Computed values

| crystal | space group | theory | result |
|---|---|---|---|
| Zn2AsN3 | Imm2 | r2SCAN | mass density 5.98 g/cm³; formation energy with respect to competing phases 44 meV per atom; energy of cohesion 3.42 eV atom⁻¹ |
| Ti3Ta4W12Ru4Os4Sn3 | Cmmm | r2SCAN | mass density 16.05 g/cm³; formation energy with respect to competing phases 19 meV per atom; energy of cohesion 7.27 eV atom⁻¹; total DOS at the Fermi energy 0.26 per eV per atom |
| Ir4Si5 | P-4c2 | r2SCAN | mass density 11.29 g/cm³; energy of cohesion 6.44 eV atom⁻¹ |